DFT results

crystal  symmetry  case  method  remark  calculated E$_{gap}$ [eV]  expt.
NiLi6  R-3m  -  DFT (r2SCAN)  -  0.0  -
cubic Cs$_2$F$_6$FeNa  Fm-3m, cubic  -  hybrid DFT (HSE06)  doubtful: two programs disagree under PBEsol  5.3  -
Ni2CuIn5  Imm2  -  DFT (LDA)  -  0.0  -
monoclinic BaGeNa$_2$SSe$_3$  Cm, monoclinic  -  hybrid DFT (HSE06)  -  2.8  -
monoclinic Cu$_2$O$_{10}$P$_2$U  C2/m, monoclinic  -  BEEF-vdW  -  0.7  -
orthorhombic CdPb$_2$SnTe$_4$  Cccm, orthorhombic  -0.8% strain applied along the [100] axis  DFT-PBEsol  -  0.0  -
orthorhombic copper zinc germanium selenide  Pmn2$_1$, orthorhombic  biaxial ε$_∥$ = +0.8%, (100) plane  DFT-PBEsol  -  0.0  unstrained Cu2ZnGeSe4 (phase not stated): band gap = 1.63 eV (direct)
ZrGeO4  I41/a  -1.5% biaxial strain in the (001) plane, other dimensions held  hybrid DFT (HSE06)  -  6.0  -
monoclinic sodium octafluorotantalate  C2/c, monoclinic  biaxial ε$_∥$ = +1%, (100) plane  evGW0@r2SCAN  -  10.0  -
HPC-bismuth oxide  -  -  TM  -  1.5  Bi2O3 (α, monoclinic, P21/c): band gap = 2.8 eV
monoclinic C$_8$H$_{18}$P$_2$O$_4$  C2/m, monoclinic  -  HISS  -  6.0  -
rhombohedral O$_2$RbSm  R-3m, rhombohedral  -  hybrid DFT (HSE06)  -  0.0  -
rhombohedral Al$_2$GeNOSc  R-3m, rhombohedral  -  DFT-PBEsol  -  0.0  -
tetragonal AuGaS$_2$  P4$_2$/m, tetragonal  lattice fixed to that of AuAlS$_2$  DFT-PBEsol  doubtful: it relaxed to a cell whose proportions differ from the given one's by over 8%  2.3  -
tetragonal CoIr$_2$Sc  P4/mmm, tetragonal  -  hybrid DFT (HSE06)  -  0.0  -
monoclinic CaCu$_2$Se$_3$SiTe  Cm, monoclinic  Cm chemical order, 44% hetero-pairs  rMS-RPBEl  -  1.4  -
tetragonal LiNa$_2$SbSe$_4$  I-4, tetragonal  -  DFT-PBEsol  -  1.2  -
VNb5Sn2  P-4m2  -  rSCAN  -  0.0  -
monoclinic BiLa$_6$S$_6$Sb  Cm, monoclinic  -  DFT-PBEsol  -  0.8  -
monoclinic F$_5$MnMo  C2/c, monoclinic  -  evGW0@r2SCAN  -  5.2  -
Mn$_{2}$Ti$_{2}$CSi$_{2}$  I4/mmm  at the lattice parameters of Mn$_{2}$Zr$_{2}$CSi$_{2}$  hybrid DFT (HSE06)  -  0.0  -
Ba2CdS3  Pnma  +1.8% shear strain between [100] and [001]  HSE06@PBE  -  3.1  -
CoNb2O6  P42/mnm  -  TASK  -  1.1  -
tetragonal Ni$_3$PtTa$_8$  I4/m, tetragonal  -  r2SCAN-L  -  0.0  -